Calculated properties

According to r2SCAN+rVV10, the band of the C-H stretch of CH3 bonded to N (the 3rd highest in wavenumber of 3 such; one mode per cell) at the reacting site after the step N-H* + Hf(NMe2)4 → N-Hf(NMe2)3* + HNMe2 on AlN(10-10), with one NH2 on each top Al and one H on each top N (0.9 nm² cell) (remark: noisy force constants; the product may have lower forms) has a bond-projected interatomic force constant in Cartesian coordinates of 25.7 eV/Å².